First-principles data

With MACE-MPA-0 (machine-learned potential), we obtain for Au3Cu2In [Cmmm, No. 65] a lowest ω_opt(Γ) (< 0 if imaginary) of 25.20 cm⁻¹.
With HSE06, we obtain for a neutral lanthanum interstitial (La(i)) in SrLaCoH6 [F-43m, No. 216] (36-site supercell) (remark: doubtful) a net magnetic moment of the simulation cell (spin only) of 11 μB.
Calculations on the (100) surface of TaRuCo2 [I4/mmm] (3.7 Å film) with r2SCAN yield an electronic DOS in a window of about ±0.2 eV centered on the Fermi energy of 0.940 states/eV per atom, a spin polarization ratio near the Fermi energy of -22.57 % and a maximum spin magnetic moment on a single atom of 1.598 μB.
With PBEsol, we obtain for a neutral O vacancy in GeO2 [I-42d] (24-atom cell, Ge-rich) a ΔE_f of 0.46 eV.
Calculations on HfPt4S4Se6 [Cm, No. 8] with rVV10 yield an E_f of -0.56 eV per atom.
With PBEsol, we obtain for AuAlS2 [P2/c] an E_f of -0.71 eV per atom.
With GW (G0W0 from r2SCAN), we obtain for an atomically thin sheet of HRhS2 [Pmn21, No. 31] (1L) a computed direct gap E_g,dir of 1.667 eV.
With r2SCAN+rVV10, we obtain for Y2Ga2I5Cl3 [P1] a directional harmonic mean hole mass ⟨1/m_h*⟩⁻¹ of 0.761 m_e, a G_H of 5.97 GPa, a Young's modulus (Voigt–Reuss–Hill average) of 15.25 GPa, a Γ-point frequency of the computational cell's topmost phonon branch of 284.9 cm⁻¹, an excess enthalpy over a mechanical mixture of C2/m YGaI4 and C2/m YGaCl4 of 6.107 meV atom⁻¹ and a ν (Hill average) of 0.278.